At the rev-vdW-DF2 level, Rh(hfac)(CO)2 adsorbed on Rh(111) precovered with 2.5 CH3 per nm² (1.57 nm² cell, hfac: hexafluoroacetylacetonate) (remark: the search may have missed a lower arrangement of the layer) shows a longest C-C bond length within the adsorbate of 1.54 Å and a longest C-F bond length within the adsorbate of 1.36 Å.
According to rev-vdW-DF2, NiCp(NO) adsorbed on Al/Ni-terminated NiAl(110) precovered with 10.7 H per nm² (0.94 nm² cell) (remark: the layer rearranges into a higher form than its reference, and a lower one may exist) has a longest C-C bond length within the adsorbate of 1.44 Å, a Ni-N bond length within the adsorbate of 1.83 Å and a N-O bond length within the adsorbate of 1.41 Å.
According to rev-vdW-DF2, Ti(cyclo[CCHCHCHCH])Cl3 adsorbed on Si/Ti-terminated C54-TiSi2(131) (axes a < b < c) (remark: an adsorbate's ring lies on the surface, and has nearly left its metal; close to its periodic image, so may depend on the cell's size; some starts fell apart, so it may be short-lived) has a longest C-C bond length within the adsorbate of 1.48 Å and a longest Ti-Cl bond length within the adsorbate of 2.42 Å.
According to rev-vdW-DF2, Hf(N(CH3)2)3(NH3)Cp adsorbed on Hf/N-terminated HfN(100) (remark: some starts fell apart, so it may be short-lived) has a longest C-C bond length within the adsorbate of 1.43 Å.